Calculated properties

We ran HSE06+SOC on the Cd0.6875Mg0.3125S0.5625Se0.4375/MgS0.5Se0.3125Te0.1875 heterojunction grown on InP(001) and found that its CBM of MgS0.5Se0.3125Te0.1875 relative to Cd0.6875Mg0.3125S0.5625Se0.4375 is 0.954 eV, its VBM of Cd0.6875Mg0.3125S0.5625Se0.4375 relative to MgS0.5Se0.3125Te0.1875 is -0.0995 eV, its calculated bandgap of Cd0.6875Mg0.3125S0.5625Se0.4375 is 2.28 eV and its calculated bandgap of MgS0.5Se0.3125Te0.1875 is 3.14 eV.
When LaI2 (2L) is calculated with r2SCAN+rVV10 (remark: this method failed a lab check: normal stiffness), the interfacial normal stiffness is 38.7 GPa/nm.